First-principles data

TaCoAl₂ (space group P4/mmm, no. 123), (110) face, 10.0 Å slab
functional: LDA
remark: doubtful: it includes the strain energy of another functional's geometry
E_surf: 2.66 J/m²

In₂Ga₅P₃Sb₄ (space group R3m, no. 160)
functional: GAM
K_0: 46 GPa

Cs₄AcY₃Te₈ (space group C2/m, no. 12)
functional: HSE06
calculated electronic band gap: 2.17 eV

Zn₆SeTe₅ (space group Pm, no. 6), neutral Zn on the Te site (Zn(Te)) (site 2 of 5), supercell size: 24 atoms, reference: pure elements
functional: HSE06
remark: doubtful: it includes the strain energy of another functional's geometry
energy of formation: 3.83 eV

ordered Sn₀.₀₆₂₅Ge₀.₇₅Si₀.₁₈₇₅ (space group P3m1, no. 156), Si-site Sb (Sb(Si)) (site 2 of 3), 1 out of 9
functional: LDA
remark: doubtful: it includes the strain energy of another functional's geometry
ΔE_sub: 0.71 eV

MgGeSn₂O₆ (space group R3, no. 146), Sn-site Pb (Pb(Sn)) (site 2 of 2), 1 out of 8
functional: r2SCAN
lattice parameter a: 5.430 Å
lattice parameter c: 14.62 Å
avg. dopant–NN distance (6 neighbors): 2.205 Å
relative change in volume per atom: 1.560 %

delafossite copper indium oxide (space group R3̄m, no. 166), In-site Y (Y(In)), 1 out of 7
functional: r2SCAN0
calculated maximum gap around the Fermi energy: 2.941 eV
calculated energy of the lowest unoccupied state relative to the highest occupied state: 2.941 eV

Ti₂VCN₂ (space group I4/mmm, no. 139)
functional: HSE06
mean density of states in a window of roughly ±0.4 eV centred on E_F: 0.299 states/eV per atom

K2GeCl6 (space group I4/m), neutral K vacancy, 36-atom cell
functional: r2SCANh
calculated maximum gap around the Fermi energy: 2.710 eV
total spin moment m_s of the cell: 1 μB
largest single-site spin moment (m_max): 0.056 μB

Ti₂Si₅C₇ (space group R3m, no. 160)
functional: PET-OMat-S (machine-learned potential)
E_f: -0.15 eV per atom

hafnium disulfide (space group Fd3̄m, no. 227), (001) face, 12.8 Å slab
functional: r2SCAN
E_surf: 0.60 J/m²

ordered GaTe₀.₅S₀.₅ (space group P6₃mc, no. 186), 2D sheet, 4 monolayers
functional: rSCAN
remark: doubtful: the gap is so narrow that the bands may be crossed or inverted
calculated electronic band gap: 0.04 eV

Bi₂AsS (space group R3̄m, no. 166)
functional: LDA
remark: without LO-TO splitting
highest phonon wavenumber at q = 0 (without LO–TO splitting): 177 cm-1

Ca₂TiPd₃Sb₄ (space group C222, no. 21), Sb-site Sn (Sn(Sb)) (site 1 of 3), 1 out of 12
functional: r2SCAN
mean density of states in a window of roughly ±0.4 eV centred on E_F: 0.373 states/eV per atom
electron spin polarization in an energy window around E_F: 22.00 %
largest single-site spin moment (m_max): 0.502 μB

6R-TaS2 (space group R3m), Ca substituting for Ta (site 2 of 2), 1 in 8
functional: r2SCAN+rVV10
lattice parameter a: 3.417 Å
lattice parameter c: 35.67 Å
avg. dopant–NN distance (6 neighbors): 2.652 Å
relative change in volume per atom: 3.568 %

KCu2BiCl6 (space group P-1)
functional: PBEsol
remark: doubtful: it relaxed to a cell whose proportions differ from the given one's by over 8%
calculated maximum gap around the Fermi energy: 2.053 eV
calculated energy of the lowest unoccupied state relative to the highest occupied state: 2.053 eV